## rhombohedral MgNi6Ga8 [R-3], neutral nickel on the gallium site (NiGa) (11-fold site), 30-site supercell, all Δμ = 0 relative to the elemental phases
DFT (r2SCAN) results
formation energy: 1.3 eV

## tetragonal In9Sn2Bi [P4/mmm], neutral interstitial carbon atom (C_i), 24-site supercell, all Δμ = 0 relative to the elemental phases
hybrid DFT (HSE06) results
remark: doubtful: it includes the strain energy of another functional's geometry
formation energy: 3.3 eV

## orthorhombic Ti3CrN4 [Pmmm], neutral chromium on the titanium site (CrTi) (site 1 of 2), 32-site supercell, all Δμ = 0 relative to the elemental phases
DFT (PBEsol) results
formation energy: 2.8 eV

## CaYAgIn [F-43m], neutral Ag vacancy, 32-atom cell, from the pure elements
DFT (r2SCAN) results
formation energy: 1.0 eV

## tetragonal SrMgGaGe2 [I-4m2], neutral germanium vacancy (VGe), 25-site supercell, all Δμ = 0 relative to the elemental phases
DFT (r2SCAN) results
formation energy: 0.3 eV

## tetragonal TiCoSi [P4/nmm], neutral cobalt vacancy (VCo), 24-site supercell, all Δμ = 0 relative to the elemental phases
DFT (LDA) results
remark: doubtful: it includes the strain energy of another functional's geometry
formation energy: 2.5 eV

## GaAl2N3 [C2/m], neutral Ga-on-Al antisite (site 1 of 2), 48-atom cell, from the pure elements
DFT (r2SCAN) results
remark: doubtful: the cell isn't fully relaxed
formation energy: 2.7 eV

## cubic AgCu2 [Fd-3m], neutral copper on the silver site (CuAg), Cu-rich environment, 48 atoms per supercell
DFT (PBEsol) results
formation energy: 0.6 eV